Computed values

DFT (r2SCAN) gives Ca₅Zr₃F₂₂ (P2₁2₁2, No. 18) a volumetric mass density of 4.06 g cm⁻³, a decomposition energy (negative if stable) of -9 meV atom⁻¹ and an E_coh per atom of 5.74 eV atom⁻¹.